Simulation summary

With revPBE+D3, we obtain for the point defect C_N (site 2 of 2) in beta-silicon nitride [P6_3/m, hexagonal] (6.25% C doping) a net spin magnetization integrated over the cell of 1 μB and a maximum local spin moment of 0.550 μB.

With PBE+D3(BJ), we obtain for the point defect V_Ga^× in rhombohedral GaAlO3 [R3c, rhombohedral] (40-site supercell) a net spin magnetization integrated over the cell of 3 μB and a maximum local spin moment of 0.411 μB.

With DFT-PBEsol, we obtain for the point defect V_As^× (site 2 of 6) in triclinic Al5In2PAs6 [P1, triclinic] (28-site supercell) (remark: doubtful) a net spin magnetization integrated over the cell of 0.255 μB and a maximum local spin moment of 0.021 μB.

Calculations on the point defect K_Cs in monoclinic MnCs2Te2 [C2/c, monoclinic] (site fraction 1/12) with r2SCAN+rVV10 yield a net spin magnetization integrated over the cell of 0.000 μB and a maximum local spin moment of 4.352 μB.